DFT results

LiNiCdIn(1 1 0) slab (F-43m, cubic), 9.0 Å thick by DFT (PBEsol) (remark: doubtful: it includes the strain energy of another functional's geometry) → surface energy 1.03 J/m²
WMo2(0 1 0) slab (Fmmm, orthorhombic), 6.7 Å thick by DFT (PBE) (remark: doubtful: it includes the strain energy of another functional's geometry) → surface energy 3.01 J/m²
CuAl3(11-20) slab (R-3m, rhombohedral), 4.3 Å thick by SevenNet-0 (machine-learned potential) → surface energy 0.98 J/m²
AuCuSn2(0 1 0) slab (Imm2, orthorhombic), 5.2 Å thick by DFT (PBE) → surface energy 0.87 J/m²